Simulation summary

Within transition-state theory on r²SCAN+rVV10, the reaction Si-O + H2O → Si-OH + H-O of one molecule with one Si-O bond in low-density SiO2 glass (a single typical 1.63 Å bond between the attacked Si (bound to 4 O) and the leaving O (bound to 2 Si, bond angle 136°)) (remark: not checked against measurements; the glass is a bond-switching model; no tunnelling or back reaction) is found to have a lg A at 900 °C (prefactor A in s⁻¹, incl. ZPVE contribution) of 13.0. a vacuum-separated HfO2 (111) slab containing 5 cation planes and constructed from the non-centrosymmetric orthorhombic structure (space group Pca2_1) (polar axis [001], replacements of 3 O by 2 N, 1 per side per 45 Å² cell) was studied in r²SCAN+rVV10 (remark: not checked against measurements), where its mean cation–anion bond length in cation layer 1 (numbered from the positively polarized face) equals 2.118 angstrom, its mean cation–anion bond length in cation layer 2 (numbered from the positively polarized face) equals 2.115 angstrom, its mean cation–anion bond length in cation layer 3 (numbered from the positively polarized face) equals 2.128 angstrom, its mean cation–anion bond length in cation layer 4 (numbered from the positively polarized face) equals 2.128 angstrom and its mean cation–anion bond length in cation layer 5 (numbered from the positively polarized face) equals 2.099 angstrom. Within HSE06 on r²SCAN geometries, an O atom (bonded to 3 In at 2.04 to 2.11 Å) in low-density a-InGaZnO4 model with ρ = 5.53 g·cm⁻³ (defect-free, melt-quenched sample 2) (remark: such values missed their lab check; a learned potential made the glass) is found to have an electric quadrupole coupling constant C_Q of the O-17 nucleus of 5.32 MHz. The reaction Br* + H* → HBr(g) (recombinative desorption) at the two atoms of one dimer (Ge-Br and Ge-H) on otherwise H-saturated Si(001)(2×1) (2.36 nm² surface cell) was studied in transition-state theory on rev-vdW-DF2//r²SCAN+rVV10 (remark: r2SCAN+rVV10 missed its lab check on barriers; the products lie above the transition state; the saddle may be that of another motion), where its decadic logarithm of the kinetic constant for passing over the barrier, k in s⁻¹, at 400 °C equals 1.2, its decadic logarithm of the kinetic constant for passing over the barrier, k in s⁻¹, at 600 °C equals 4.3, its decadic logarithm of the kinetic constant for passing over the barrier, k in s⁻¹, at 800 °C equals 6.1 and its decadic logarithm of the kinetic constant for passing over the barrier, k in s⁻¹, at 1000 °C equals 7.4. Within rev-vdW-DF2//r²SCAN+rVV10, bis(ethylcyclopentadienyl)ruthenium adsorbed on a full inhibitor layer of methoxytrimethylsilane (bound by SiMe3(OMe) → SiC4H11O* + ½ H2; 2.5 per nm²) on clean ruthenium (0001) surface (1.57 nm² supercell) (remark: not checked against measurements) is found to have an energy of molecular adsorption, with negative values meaning bound of -0.60 eV. Within LDA, BaTiO3 in its perovskite form ((111) film clamped to the lattice of SrRuO3, space group R3m, pseudocubic axes a ≤ b ≤ c, single domain at 0 K and fixed strain) (remark: the same calculation in r2SCAN+rVV10 missed its lab check; seems to include a switch that may be irreversible; the cell is polar, so this may be a frozen ferroelectric's response) is found to have an effective dielectric constant perpendicular to the film plane over a ±1 MV/cm field range of 317, a polarisation response to a 1 MV/cm field normal to the film, in the less polarisable sense of 8.45 μC/cm² and an out-of-plane energy storage density at 1 MV/cm (stiffer polarity) of 3.74 J/cm³. An O atom (of a hydroxyl; neighbours Zn at 1.91 Å (which has 4 O), Zn at 2.05 Å (5 O); H at 0.966 Å; 0.97 Å from the defect) at interstitial H (charge -1; as a hydroxyl; nearest metals Zn at 2.5 Å, Zn at 2.6 Å, Ga at 2.9 Å, In at 3.4 Å and Ga at 3.5 Å) in amorphous In-Ga-Zn-O (In:Ga:Zn = 1:1:2) was studied in r²SCAN ΔSCF (remark: a learned potential made the glass; metals trap two of the electrons, and in HSE06 such forms are almost never as stable as charge +1; without the cell's charged background, about 0.2 eV higher per unit of positive charge), where its O 1s core-level binding energy shift relative to the O average in the defect-free film equals 1.36 eV. The reaction Si-CH3 + HCl → Si-Cl + CH4 of one molecule with one Si-CH3 bond in methyl-terminated OSG (SiCOH) with Me/Si ≈ 0.33 (Si30C10O55H30 cell) (unreacted molecule next to one representative bond, d(Si–C) = 1.83 Å, attacked Si bound to 3 O + 1 C, leaving C to 3 H + 1 Si, angles to the bond at C = 109°, 111°, 112°) was studied in r²SCAN+rVV10 (remark: the glass is a bond-switching model), where its atoms-in-molecules (AIM) charge on the Si undergoing attack equals 3.16 e, its net Bader charge on the departing C equals -0.77 e, its q_Bader(Cl of the molecule) equals -0.42 e and its net Bader charge on the transferring H equals 0.39 e. Within optB88-vdW//rev-vdW-DF2, *SiF2I → *SiF2 + *I on NiSi2(111) (Si-terminated) (remark: the same calculation in rev-vdW-DF2 missed its lab check) is found to have a barrier height from the adsorbed reactant to the transition state of 0.68 eV. Within B3LYP-D4/C-PCM with 12 explicit outer waters, aqueous [Fe(C2H6O2)(H2O)4]³⁺ (octahedral, sextet, ligand bound by 2 alcohol OH, protonated at coordinated alcohol O ×2; ligand, in any protonation state: ethylene glycol) is found to have a mean bond length from Fe to the ligand's alcohol OH of 2.074 Å, a mean Fe–O(H2O) bond length of 2.021 angstrom, a number of hydrogen bonds accepted from the solute by outer-shell water molecules of 10 and a number of hydrogen bonds accepted from outer-sphere water molecules of 2. Within harmonic transition-state theory on r²SCAN+rVV10//rev-vdW-DF2, the elementary step CH2CHC* + * → CHCHC* + H* on Mo(321) (remark: the same calculation in rev-vdW-DF2 missed its lab check on barriers) is found to have a log10(kf/s⁻¹) at 200 °C of 7.9, a log10(kf/s⁻¹) at 300 °C of 8.8, a log10(kf/s⁻¹) at 400 °C of 9.5 and a log₁₀(k_−1/s⁻¹), reverse step, per site with θ = 1 for each reacting adsorbate, T = 300 °C of 3.9. Within LC-ωPBE-D3(BJ)/SMD//B3LYP-D4 with no outer waters, the addition of one C5HF6O2⁻ ligand to [Cu(H2O)4]⁺ in water to form neutral [Cu(C5HF6O2)(H2O)2] with loss of 2 H2O (ligand, in any protonation state: hexafluoroacetylacetonate) (remark: the same calculation in ωB97M-V/SMD missed its lab check; the method's mean absolute error on like measurements is 8.8 log units) is found to have a log10 K_assoc at T = 25 °C of 4.8. Within transition-state theory on optB88-vdW//r²SCAN+rVV10, the reaction Si-H* + SiH3Cl → Si-Cl* + SiH4 on Si(110) slab with one H adsorbed on each Si atom of the top layer (10 Pa gas pressure, 1.25 nm² cell) (remark: r2SCAN+rVV10 missed its lab check on sticking probabilities) is found to have an Ea(from adsorbed state, 250 °C) in the Arrhenius rate law of 1.76 eV, a log10 of the forward rate constant from the adsorbed state (s⁻¹) at 250 °C of -5.6, a decadic logarithm of the reverse reaction rate constant, k in s⁻¹, at 250 °C of -7.0 and a log10 of the reaction probability at 250 °C of -18.5. A Cl atom (bonded to Al; accepting 2 H bonds from O; one of 3 alike) of intact adsorbed AlCl3 on surface-hydroxylated (0001) α-Al2O3 (areal density of bridging OH = 15.3 nm⁻²) (0.73 nm⁻² coverage) was studied in r²SCAN+rVV10, where its bond distance R(Cl–Al) equals 2.14 angstrom, its smallest hydrogen–acceptor separation in hydrogen bonds donated to this atom by oxygen equals 2.37 angstrom and its vertical distance above the highest heavy atom of the adsorbate-free surface equals 2.8 angstrom. the gas-phase electron-impact dissociative ionization e + AlH(NCO) → Al(NCO)⁺ + H + 2e was studied in PBE0-D3(BJ)//ωB97X-D3(BJ) (remark: not checked against measurements), where its thermochemical threshold at 0 K equals 10.63 eV. Within HISS, an Ga3≡N• dangling bond near the Si3N4/polar GaN interfaces (0.8 Å into the GaN from interface 2, the N face, (000-1), of GaN against Si3N4, total charge 0, reaction: N-H + H′2 → N-H′ + HH′) (remark: one path at one site in one model; an end point may not be fully relaxed; the path dips below its start; not checked against measurements) is found to have an initial-state energy relative to the isolated neutral passivated site and gas-phase H2 of 0.34 eV. Within LAK on r²SCAN geometries, an O atom (bonded to 3 In and 1 Ga; 3.37 Å from the defect) at interstitial H (charge -1; as a hydroxyl; nearest metals In at 2.4 Å, Zn at 2.6 Å, In at 2.8 Å, In at 2.8 Å and In at 3.1 Å) in amorphous In-Ga-Zn-O (In:Ga:Zn = 4:1:1) (remark: such values missed their lab check; a learned potential made the glass; metals trap two of the electrons, and in HSE06 such forms are almost never as stable as charge +1; includes a lasting rearrangement of the glass) is found to have an electric quadrupole coupling constant C_Q of the O-17 nucleus of 1.77 MHz. Within r²SCAN, interstitial C at the coincidence interface of CoAl(110) with Si-terminated 3C-SiC(111) (one solute atom per 0.90 nm², matched at 8:11 surface cells, rotated by 12.4°, SiC strained by 3.1% and -3.3%) (remark: this method missed its lab check; an idealized interface, with no sites tried inside the SiC; the host has moments that may be an artifact; may not be fully relaxed; the interface was relaxed in a higher electronic state; includes a transfer of charge that parted faces wouldn't have) is found to have a Rice-Wang change in work of separation per solute atom, solute on the SiC fracture surface (negative if embrittling) of -0.47 eV and a ΔW_sep/A, solute on the SiC fracture surface of -0.08 J/m^2. Within HSE06 on r²SCAN geometries, an O atom (bonded to 1 In, 1 Ga and 1 Zn; to 1 Ga and 2 Zn without the defect; 2.57 Å from the defect) at an O vacancy (charge +2; the missing O was bonded to 2 In, 1 Ga and 1 Zn; nearest metals In at 2.2 Å, Ga at 2.3 Å, In at 2.3 Å, Zn at 2.9 Å and Zn at 3.4 Å) in amorphous In-Ga-Zn oxide (In:Ga:Zn = 2:1:3) (remark: such values missed their lab check; a learned potential made the glass; includes a lasting rearrangement of the glass) is found to have an electric quadrupole coupling constant C_Q of the O-17 nucleus of 5.40 MHz. gaseous SiH2(SMe2) (name: (dimethyl sulfide)dihydridosilicon) was studied in ωB97M-V//ωB97X-D3(BJ), where its E(cation//cation) − E(cation//neutral) equals -0.61 eV. Within r²SCAN+rVV10//rev-vdW-DF2, the reaction cyclo[CH2CH2CH2CH2CH]* → cyclo[CH2CH2CH2CHCH]* + H* on Sc/Si-terminated ScSi(010) (axes c < a < b) (remark: the same calculation in rev-vdW-DF2 missed its lab check; the program warned about an electronic state) is found to have a barrier height from the adsorbed reactant to the transition state of 0.81 eV. centrosymmetric orthorhombic (Pbcn) HfO2 with Ge dopants on 25% of the metal sites (fully relaxed, single Hf24Ge8O64 SQS) was studied in PBEsol (remark: not checked against measurements; the monoclinic phase is strongly distorted), where its relative energy with respect to the monoclinic phase equals 23.2 meV per formula unit. an isolated pair of neutral H and Ta atoms (lowest electronic state found, classical scattering by the repulsive part of the potential, by centre-of-mass energy) was studied in scalar-relativistic r²SCAN (remark: not checked against measurements), where its MTCS at 100 eV equals 1.18 Å², its MTCS at 300 eV equals 0.575 Å², its MTCS at 1000 eV equals 0.223 Å² and its MTCS at 3000 eV equals 0.0827 Å². Within scalar-relativistic LDA, an isolated pair of neutral Zr atoms (lowest electronic state found, head-on collision, by centre-of-mass energy) (remark: not checked against measurements) is found to have a distance of closest approach at 1 eV of 1.703 angstrom, a distance of closest approach at 3 eV of 1.657 angstrom, a distance of closest approach at 10 eV of 1.545 angstrom, a distance of closest approach at 30 eV of 1.378 angstrom, a distance of closest approach at 100 eV of 1.139 angstrom and a distance of closest approach at 300 eV of 0.903 angstrom.